formula  symmetry  case  method  calculated E$_{gap}$ [eV]
Zn$_{2}$MgS$_{2}$Te  P3m1, No. 156  -  GGA-PBEsol  0.44
Ga$_{4}$SiGe$_{3}$O$_{14}$  R$\bar{3}$m, No. 166  -  HSE06  2.80
Sr$_{5}$Te$_{2}$S$_{2}$Se  C2/m, No. 12  -  HSE06  2.46
LuSbI$_{6}$  C2, No. 5  +2% biaxial strain in the (001) plane  rVV10  2.23
Ir$_{4}$YCa  F$\bar{4}$3m, No. 216  +1% biaxial strain in the (001) plane  OFR2  0.00
AlMn$_{2}$Ge  I4mm, No. 107  -  GGA-PBEsol  0.00
Cs2MoOBr5  I4mm  +3% biaxial strain in the (001) plane, other dimensions held  PBEsol+U  2.28
MoZn$_{2}$O$_{5}$  C2, No. 5  at 6 GPa  HSE06  3.27
Cu$_{2}$Zn  Fd$\bar{3}$m, No. 227  -  r²SCAN  0.00
LiPd$_{5}$  Cmmm, No. 65  -  GGA-PBEsol  0.00
MoW$_{3}$S$_{3}$Se$_{5}$  P3m1, No. 156  +2% biaxial strain in the (0001) plane, other dimensions held  HISS  0.68
SrHg2Mg2  I4/mmm  -  HSE06  0.00
AgCuF6  R-3  +2.4% biaxial strain in the (11-20) plane  r2SCAN+D4  0.96
SnMg$_{2}$GeAs$_{4}$  I$\bar{4}$, No. 82  on the lattice of Cd2SnGeAs4  HSE06  1.26
zinc-blende cobalt mononitride  -  -1.5% uniaxial strain along [110]  HSE06  0.00
ZnPt$_{2}$ScSr  I$\bar{4}$m2, No. 119  -  HSE06  0.00